## rhombohedral KNbO3 in R3m
PBE results
calculated energy band gap: 2.20 eV